Simulation summary

PBEsol on HSE06 geometries run on zinc-blende GaP in F-43m, No. 216, tellurium substituting for phosphorus next to a vacancy on the gallium sublattice, charge -1, spin 1/2, about Cs symmetry, nucleus: P with 4 Ga at 2.36 to 2.38 Å, 3.79 Å from the atom with the most spin (remark: the isotropic part lacks core polarization; in a test radical the isotropic part was over 25% off the all-electron value) finished: isotropic hfcc a(³¹P) = 31.4 MHz, dipolar ³¹P hyperfine coupling T (A∥ = A_iso + 2T) = 14.4 MHz
DD-PBE0 on HSE06 geometries run on zinc-blende InP in F-43m, In on P's site, charge -1, spin 1/2, about Cs symmetry, nucleus: P with 4 In at 2.54 to 2.61 Å, 4.14 Å from the atom with the most spin, mean of 2 alike (remark: the isotropic part lacks core polarization) finished: isotropic hfcc a(³¹P) = 67.0 MHz, dipolar ³¹P hyperfine coupling T (A∥ = A_iso + 2T) = 14.7 MHz